Calculated properties

Within r2SCAN ΔSCF on r2SCAN+rVV10 geometries, a C atom (bonded to 3 H and Al; one of 2 alike) of intact adsorbed AlMe2(OiPr) on α-cristobalite SiO2(101) with 4.9 single silanols per nm² (coverage 0.61 per nm²) (remark: its lab check passed, but had no case like this) is found to have a C 1s binding energy (referenced to the vacuum level of the adsorbate-free surface, calibrated to one measured line) of 288.58 eV. Hf6PtAl2 in P-62m, no. 189 (r2SCAN structure) was studied in PBEsol + Boltzmann transport with a constant mean free path (remark: the same calculation in r2SCAN missed its lab check; so anisotropic that a polycrystal's value can lie far from the mean), where its Hall carrier concentration n_H at 295 K (from the magnitude of the mean R_H) equals 1.83 ×10²² cm⁻³ and its Hall mobility at 295 K normalized to a 1 nm mean free path equals 2.49 cm²/(V s). Si3H8 adsorbed at the Si-terminated (011) face of MnP-structured RhSi, with axes b < a < c was studied in detailed balance with unit sticking on r2SCAN+rVV10//rev-vdW-DF2 (remark: the same calculation in rev-vdW-DF2 missed its lab check on binding energies; some starts fell apart, so it may be short-lived), where its log10 of the rate constant for desorption in s⁻¹ at 200 °C equals 4.6, its log10 of the rate constant for desorption in s⁻¹ at 300 °C equals 7.2 and its log10 of the rate constant for desorption in s⁻¹ at 400 °C equals 8.9. H interstitial in amorphous In-Ga-O (In:Ga = 1:2) (mean over sites) was studied in DD-PBE0 (remark: a learned potential made the glass; leaves out levels buried in the valence band, so may be too shallow), where its occupied Kohn-Sham level of H relative to the CBM, charge state -1 equals -3.43 eV. Within LAK on r2SCAN geometries, a Zn atom (bonded to 4 O at 1.95 to 2.08 Å) in amorphous In-Ga-Zn oxide (In:Ga:Zn = 4:2:3) (defect-free, quenched sample 2) (remark: such values missed their lab check; a learned potential made the glass) is found to have a C_Q(⁶⁷Zn) of -16.8 MHz. gaseous Y(NH2) (name: amidoyttrium) was studied in ωB97X-D3(BJ), where its harmonic vibrational frequency of mode 1 of 6 (ascending order) equals 340 cm^-1, its harmonic vibrational frequency of mode 2 of 6 (ascending order) equals 470 cm^-1, its harmonic vibrational frequency of mode 3 of 6 (ascending order) equals 605 cm^-1, its harmonic vibrational frequency of mode 4 of 6 (ascending order) equals 1532 cm^-1, its harmonic vibrational frequency of mode 5 of 6 (ascending order) equals 3529 cm^-1 and its harmonic vibrational frequency of mode 6 of 6 (ascending order) equals 3620 cm^-1. antipolar Pbca-HfO2 with 6.25% of the host cations replaced by titanium (clamped to the polar phase's (111) plane at +1% biaxial strain, in its own lowest orientation, one quasi-random Hf30Ti2O64 cell) was studied in PBEsol (remark: not checked against measurements), where its energy difference from the polar Pca2_1 film, E − E_film(Pca2_1) equals -7.1 meV per formula unit. Within ωB97M-V/SMD//B3LYP-D4 with no outer waters, [La(HO2)(OH)(H2O)6]⁺ dissolved in water (distorted capped square antiprismatic, singlet, ligand bound by 1 O and 1 OH, protonated at coordinated O; ligand, in any protonation state: peroxide) is found to have an E_HOMO of -9.450 eV, a LUMO energy (may be a diffuse state) of 0.375 eV, a continuum solvation energy of -437.8 kJ mol⁻¹ and a μ about the COM of 10.79 D. An O atom (in CO; bonded to C) of the adsorbed product of the step Mo(CO)6 → Mo(CO)5* + CO* on clean (111) surface of copper (coverage 1.14 per nm²) was studied in r2SCAN ΔSCF on r2SCAN+rVV10 geometries (remark: its lab check passed, but had no case like this; the product may have lower forms), where its binding energy E_b of the oxygen 1s level with respect to the Fermi energy after calibration to one experimental line equals 531.34 eV. an intermediate of the gas-phase oxidative addition Mo(CH2CHCH2)Cp(CO) + Si2H6 → Mo(CH2CHCH2)(SiH3)2Cp(CO) (singlet, with both the old and the new bonds) was studied in PW6B95-D3(BJ)//ωB97X-D3(BJ) (remark: not checked against measurements), where its H(298 K) − ΣH(free reactants, 298 K) equals -148.6 kJ mol⁻¹. Within HSE06 on r2SCAN geometries, a Ga atom (bonded to 5 O; 3.74 Å from the defect) at an O vacancy holding one H (charge +1; as H on metal; the missing O was bonded to 1 In, 2 Ga and 1 Zn; nearest metals Ga at 1.8 Å, In at 2.0 Å, Ga at 2.5 Å, Zn at 2.6 Å and Ga at 3.7 Å) in amorphous In-Ga-Zn oxide (In:Ga:Zn = 1:2:1) (remark: such values missed their lab check; a learned potential made the glass) is found to have a ⁷¹Ga QCC (C_Q) of -13.9 MHz. Within HSE06, one F atom replacing one O atom in amorphous Ga-Zn oxide (Ga:Zn atomic ratio 5:1) (at an O site originally bonded to Ga at 1.81 Å, Ga at 1.87 Å, Ga at 1.96 Å) (remark: a learned potential made the glass; not checked against measurements; one site in one model; includes a lasting rearrangement of the glass) is found to have a charge-state transition level (+/-) under the CBM of -0.07 eV. The reaction CoCp2 → C10H9Co* + H* (by C-H scission; CoCp2 = bis(cyclopentadienyl)cobalt) on bare Ru(0001) (1.01 nm² cell) was studied in r2SCAN+rVV10, where its d_TS(C–H) of the bond cleaved in the reaction equals 1.45 Å, its lower bound on the imaginary frequency of the transition state equals 766 cm^-1 and its ΔE_ZPE of the transition state with respect to the isolated reactants equals -0.16 eV. Within RPBE//rev-vdW-DF2, surface-bound SiCl2CH3 on (10-11)-oriented hexagonal MoSi2 with silicon termination (remark: the same calculation in rev-vdW-DF2 missed its lab check) is found to have a reaction energy of formation from gaseous CH4, SiH4, HCl and H2 of -1.21 eV. the CCCCC_ad → CCCC_ad + C_ad step on the Si-terminated IrSi(011) slab (bulk cell with b < a < c) was studied in harmonic transition-state theory on optB88-vdW//rev-vdW-DF2 (remark: the same calculation in rev-vdW-DF2 missed its lab check on barriers), where its log10(k_f/s⁻¹) at 200 °C equals 0.6, its log10(k_f/s⁻¹) at 300 °C equals 2.9, its log10(k_f/s⁻¹) at 400 °C equals 4.5 and its log₁₀(k_−1/s⁻¹), reverse step, per site with θ = 1 for each reacting adsorbate, T = 300 °C equals 10.2. Within LAK + defect scattering theory, a Cl interstitial (Cl_i) in Al2Lu in Fd-3m, no. 227 (remark: not checked against measurements) is found to have a dilute-limit defect resistivity per at.% of 31.8 μΩ cm per at.%.